First-principles data

pristine Rh(111), surface Rh atom (bonded to 9 Rh, and to C of the adsorbate; 0.1 Å above the adsorbate-free surface's top heavy atom; one of 6 alike) beside the adsorbed product of the step Co(C5H5)(CO)* → Co(C5H5)* + CO* (earlier: CoCp(CO)2 dissociates at its bond to CO), coverage 1.01 × 10¹⁴ cm⁻² | r2SCAN+rVV10 (remark: may be in another magnetic state; the product may have lower forms) | shortest bond length Rh-Rh 2.65 Å | longest bond length Rh-Rh 2.73 Å | bond length Rh-C (to the adsorbate) 2.07 Å